Computed values

At the PBEsol on HSE06 geometries level, a Ti_{Hf}-Lu_{Hf} pair in monoclinic HfO2 (charge +2, spin 3/2, about C1 symmetry, nucleus: O with 1 Ti at 1.83 Å, 1 Lu at 2.27 Å and 1 Hf at 2.32 Å, 2.55 Å from the atom with the most spin) shows an isotropic hyperfine parameter a for ¹⁷O of -7.05 MHz, an anisotropic ¹⁷O hyperfine coupling constant b (A∥ = a + 2b) of 7.37 MHz and a spin density integrated over the atom's Voronoi cell of 0.281 electrons.
At the DD-PBE0 on HSE06 geometries level, a Si_{Al}-Hf_{Al} pair in theta-Al2O3 (charge -1, spin 1/2, on the Al site with 4 O at a mean 1.77 Å and the Al site with 6 O at a mean 1.93 Å, about Cs symmetry, nucleus: O with 4 Al at 1.81 to 1.99 Å, 4.21 Å from the atom with the most spin, mean of 2 alike) shows an isotropic hyperfine parameter a for ¹⁷O of -19.7 MHz, an anisotropic ¹⁷O hyperfine coupling constant b (A∥ = a + 2b) of -1.93 MHz, a CQ(¹⁷O) of -0.92 MHz and a spin density integrated over the atom's Voronoi cell of 0.019 electrons.
According to DD-PBE0 on HSE06 geometries, a V_{O}-Ge_{Zr} pair in m-ZrO2 (charge +1, spin 1/2, on the O site with 3 Zr at a mean 2.09 Å, about C1 symmetry, nucleus: O with 1 Ge at 1.82 Å and 2 Zr at 2.07 to 2.18 Å, 1.82 Å from the atom with the most spin) (remark: this charge is never the stable one) has an isotropic hyperfine parameter a for ¹⁷O of -42.5 MHz, an anisotropic ¹⁷O hyperfine coupling constant b (A∥ = a + 2b) of -12.1 MHz, a CQ(¹⁷O) of -3.84 MHz and a spin density integrated over the atom's Voronoi cell of 0.075 electrons.
According to r2SCAN on HSE06 geometries, a Sc_{Hf}-C_{O} pair in ordered Hf0.5Zr0.5O2 (Pc) (polar orthorhombic phase, Hf and Zr in alternate (001) planes, charge +2, spin 1/2, on the O site with 1 Hf and 2 Zr at a mean 2.11 Å, about C1 symmetry, nucleus: O with 2 Zr at 2.12 to 2.26 Å, 1 Sc at 2.15 Å and 1 Hf at 2.20 Å, 2.68 Å from the atom with the most spin) (remark: in a test radical the isotropic part was over 25% off the all-electron value) has an isotropic hyperfine parameter a for ¹⁷O of -10.8 MHz and an anisotropic ¹⁷O hyperfine coupling constant b (A∥ = a + 2b) of -2.56 MHz.
According to HSE06, Be on Ga's site next to Mg on Ga's site in beta-Ga2O3 (C2/m) (charge -1, spin 1/2, on the Ga site with 4 O at a mean 1.84 Å and the Ga site with 6 O at a mean 2.00 Å, about C1 symmetry, nucleus: O with 1 Be at 1.66 Å and 2 Ga at 1.93 Å, 2.63 Å from the atom with the most spin) has an isotropic hyperfine parameter a for ¹⁷O of -5.44 MHz, an anisotropic ¹⁷O hyperfine coupling constant b (A∥ = a + 2b) of -7.92 MHz, a CQ(¹⁷O) of 4.74 MHz, a η of 0.09, a spin density integrated over the atom's Voronoi cell of 0.044 electrons and an atomic s spin population ρs (PAW sphere) of 0.001 electrons.